Computed values

Sr₂PtIrO₆ (space group C2/m, #12) / r2SCAN / largest sphere-integrated spin magnetisation 0.97 Bohr magnetons
La₆Sn₂BiSe₃ (space group C2/m, #12) / r2SCAN+rVV10 / ħω_p 2.51 eV / root-mean-square Fermi velocity 5.51 ×10⁵ m/s / ρ·λ 43.6 ×10⁻¹⁶ Ω m² / minimum unscreened plasma frequency 2.23 eV / largest principal plasma frequency 2.70 eV / ρλ product along the best axis 38.1 ×10⁻¹⁶ Ω m²
Na₃RaAs₂ (space group Immm, #71) / r2SCAN+rVV10 shifted to the HSE06 gap / static index of refraction (electronic only) 2.82 / high-frequency dielectric constant 7.94 / n(589 nm) 3.35 / optical birefringence (λ → ∞) 0.182 / birefringence at 589 nm 0.618 / energy at which direct absorption first reaches 1 per micrometre 1.39 eV
EuRuOsP2 (space group I-4m2) / r2SCAN / intensity reflection coefficient at 450 nm 40 % / intensity reflection coefficient at 550 nm 41 % / intensity reflection coefficient at 633 nm 42 % / intensity reflection coefficient at 650 nm 43 %